{"compound": "WLa2N4", "space_group": "Fddd, #70", "method": "LDA", "cell volume per atom [Å3/atom]": 16.3}
{"compound": "VTi2B6", "space_group": "P6/mmm, #191", "method": "PBEsol+DMFT", "maximum long-time d-shell magnetic moment in the paramagnetic phase [μ_B]": 0.135, "maximum equal-time d-shell moment [μ_B]": 1.778, "quasiparticle mass enhancement": 1.150}
{"compound": "Hg4S3Te", "space_group": "Amm2", "system": "on the lattice of Cd4S3Te", "method": "PET-MAD-S 1.6 (machine-learned potential)", "remark": "without LO-TO splitting", "highest-frequency Γ mode without LO–TO splitting [cm-1]": 275}
{"compound": "Zn3PbS4", "space_group": "I-42m, #121", "method": "r²SCAN0", "calculated energy gap [eV]": 3.04}
{"compound": "BiAu4Ba4Sb3", "space_group": "P-43m, #215", "method": "SG4", "cell volume per atom [Å3/atom]": 30.9}
{"compound": "CsRbSrS2O8", "space_group": "R3m", "method": "r²SCAN+D3(BJ)", "lowest zone-center optical phonon frequency (negative if imaginary) [cm-1]": -47.98, "mean clamped-ion dielectric constant": 2.563, "mean long-wavelength refractive index": 1.601, "birefringence (n_e − n_o)": -0.014}
{"compound": "In3HfSc2", "space_group": "P4/mmm, #123", "method": "GGA-PBEsol", "intrinsic resistivity at 300 K [micro-ohm cm]": 23.6}
{"compound": "GaInAlBAs4", "space_group": "Pm, #6", "system": "P = 6 GPa", "method": "PET-OMat-S (machine-learned potential)", "lowest zone-center optical phonon frequency (negative if imaginary) [cm-1]": 43.97}